Computed values

Crystal; Symmetry; System; Theory; Remark; Result
(100) Ga4InP4Sb surface; Imm2; 6.0-Å-thick slab; r2SCAN+SOC; doubtful: it includes the strain energy of another functional's geometry; surface energy γ 0.74 J m-2
Zr6BSb2; P-62m; -; PET-OMat-S (machine-learned potential); -; "shear modulus (VRH average) 63.93 GPa; Hill-averaged Young's modulus 161.8 GPa; C11 199.6 GPa; C12 71.74 GPa; C13 82.79 GPa; C33 162.8 GPa"
chalcopyrite MgSiP2; -; Hf_Mg, 1/10 substitution; WC; doubtful: it includes the strain energy of another functional's geometry; substitution energy E_sub 1.58 eV
WNbSe4; Cm; -; rMGGAC; -; density of states within about 0.4 eV of the Fermi energy 0.387 states/eV per atom
(11-20) CuAuPt2 surface; P63/mmc; 5.5-Å-thick slab; HSE06; -; density of states within about 0.2 eV of the Fermi energy 0.532 states/eV per atom
(001) Ga12Mg surface; Im-3; 11.6-Å-thick slab; mTASK; -; work function φ 3.91 eV
(100) Zn2Ni5As surface; I4/mmm; 7.2-Å-thick slab; LDA; -; work function φ 4.87 eV
Ba2Ca2PBiO; I4mm; Sr substituting for Ba (6-fold site), 1 in 10; r²SCAN; -; "calculated maximum gap around the Fermi energy 0.725 eV; calculated energy gap between occupied and unoccupied states 0.725 eV"